Computed values

Within DD-r²SCAN, a V_Hf center in monoclinic HfO2 (P21/c, no. 14) (total spin moment of 1 μB in the +1 charge state and 0 μB in the 0 charge state) (remark: the same atoms are lower as another defect; the carrier changes its orbital on the way; the host also self-traps holes; such barriers missed their lab check, and real ones can be far lower) is found to have an Eb (Marcus), hole capture, q = 0 of 0.00 eV.
Fe on Ga's site in β-Ga2O3 (C2/m) (on the Ga site with 6 O neighbours at a mean 2.00 Å, net spin 4 μB at charge +1 and 5 μB at charge 0) was studied in HSE06 hybrid DFT (remark: the spin is unsure; from an extrapolated curve; such barriers missed their lab check, and real ones can be far lower), where its Marcus electron-capture barrier, q = +1 equals 1.45 eV.
Within HISS, a Nb_i center in Si (total spin moment of 3 μB in the +2 charge state and 2 μB in the +1 charge state) (remark: such barriers missed their lab check, and real ones can be far lower) is found to have a Marcus electron-capture barrier, q = +2 of 2.25 eV, a classical hole trapping barrier from configuration-coordinate potential energy curves, defect charge +1 before capture of 0.37 eV and an Eb (Marcus), hole capture, q = +1 of 0.35 eV.
Within DD-r²SCAN, a Mn_Ga center in GaN (total spin moment of 2 μB in the +2 charge state and 3 μB in the +1 charge state) (remark: such barriers missed their lab check, and real ones can be far lower) is found to have a Marcus electron-capture barrier, q = +2 of 2.11 eV, a classical hole trapping barrier from configuration-coordinate potential energy curves, defect charge +1 before capture of 0.00 eV and an Eb (Marcus), hole capture, q = +1 of 0.00 eV.
Within HISS, a Si_i center in quartz (SiO2) (P3221, no. 154) (net spin moment: 0 μB for charge +4, 1 μB for charge +3, metastable defect configuration for charge +3) (remark: one charge is never the lowest (negative U); an unsure charge correction; the carrier changes its orbital on the way; one vibration describes it poorly; from an extrapolated curve; such barriers missed their lab check, and real ones can be far lower) is found to have a Marcus electron-capture barrier, q = +4 of 0.13 eV and an Eb (Marcus), hole capture, q = +3 of 0.00 eV.
Within HISS, a P_O center in α-Al2O3 (R-3c, no. 167) (total spin moment of 1 μB in the +4 charge state and 0 μB in the +3 charge state) (remark: it has rearranged away from the named sites; an unsure charge correction; such barriers missed their lab check, and real ones can be far lower) is found to have a Marcus electron-capture barrier, q = +4 of 2.11 eV, a classical hole trapping barrier from configuration-coordinate potential energy curves, defect charge +3 before capture of 0.76 eV and an Eb (Marcus), hole capture, q = +3 of 0.44 eV.